With EV93, we obtain for Cs2SrZn2S4 (space group C2/m, monoclinic) an electron effective mass of 0.36 m_e. With HSE06+D3, we obtain for a 2D form of PbZnTe2 (space group P3m1, trigonal) (2 layers) an electron effective mass of 0.12 m_e. With DFT-LDA, we obtain for RbSiH3 (space group P21/m) an electron effective mass of 0.63 m_e. Calculations on NaBeP (space group P-6m2, hexagonal) with SCAN yield an electron effective mass of 0.40 m_e. With DFT-LDA, we obtain for CsRbIn2As2O (space group Cm, monoclinic) an electron effective mass of 0.14 m_e. With mBEEF, we obtain for ZnCdHg2S3Se (space group Pm, monoclinic) an electron effective mass of 0.09 m_e. With rev-vdW-DF2, we obtain for 2H-MoSSe an electron effective mass of 0.58 m_e. With r2SCAN meta-GGA, we obtain for a 2D form of Sn3GeSSe7 (space group Cm, monoclinic) (2 layers) (remark: doubtful) an electron effective mass of 0.33 m_e. Calculations on Rb4Zn2PbSn (space group Amm2, orthorhombic) with DFT-LDA yield an electron effective mass of 0.21 m_e. Calculations on CsPdC2N2Br (space group I4/mmm, tetragonal) with optPBE-vdW (remark: doubtful) yield an electron effective mass of 0.97 m_e. With HSE12, we obtain for a sheet of InRhF6 (space group C2/m) (2 layers) an electron effective mass of 1.09 m_e. With HSE06+D3(BJ), we obtain for orthorhombic SiP2 (space group Pnma) (remark: doubtful) an electron effective mass of 0.33 m_e. Calculations on K2AuCoO4 (space group Amm2, orthorhombic) with DFT (PBEsol) (remark: doubtful: the gap is so narrow that the bands may be inverted) yield an electron effective mass of 3.28 m_e. With TM, we obtain for a 2D form of Sb2STe2 (space group R-3m, rhombohedral) (1 layer) an electron effective mass of 0.11 m_e. Calculations on NaLi2Rh3S6 (space group R-3) with HSE12s yield an electron effective mass of 0.55 m_e. With r²SCAN+D3(BJ), we obtain for B4TeSe3S4 (space group P1, triclinic) an electron effective mass of 1.72 m_e. Calculations on TaNb2Se6H3 (space group Cm, monoclinic) with r²SCAN+D3(BJ) (remark: doubtful) yield an electron effective mass of 0.60 m_e. Calculations on KMgSbBr4Cl2 (space group C2) with WC (remark: doubtful) yield an electron effective mass of 1.06 m_e. With DFT (PBEsol), we obtain for Cd3PbTa4O14 (space group R-3m, rhombohedral) an electron effective mass of 0.72 m_e. Calculations on Ce2SO3 (space group Pn-3m, cubic) with DFT (PBEsol) (remark: doubtful) yield an electron effective mass of 2.37 m_e. With HSEsol+SOC, we obtain for InTaOBr4 (space group C2, monoclinic) an electron effective mass of 0.68 m_e. With DFT-LDA, we obtain for Cu2Al2STe3 (space group C2, monoclinic) an electron effective mass of 0.18 m_e. With HSE06 hybrid DFT, we obtain for K3YCl6 (space group R-3, rhombohedral) an electron effective mass of 0.48 m_e. Calculations on a 2D form of tellurium disulfide (space group C2, monoclinic) (2 layers) with HSE06+D3 yield an electron effective mass of 0.88 m_e.